First-principles data

| Compound | Symmetry | Functional | Result |
|---|---|---|---|
| Cu4 Ga2 Mg1 Mn1 | P4/mmm, #123 | r2SCAN | field gradient Vzz (Mg) -0.21 ×10²¹ V/m²; field gradient's asymmetry (Mg) 0.00; quadrupole coupling size (Mg) 0.995 MHz; highest NQR line (Mg) 0.299 MHz; field gradient Vzz (Mn) 0.37 ×10²¹ V/m²; field gradient's asymmetry (Mn) 0.00 |
| Ba1 F6 Mg1 V1 | P-31c, #163 | r²SCAN+U | field gradient Vzz (F) -3.20 ×10²¹ V/m²; field gradient's asymmetry (F) 0.90 |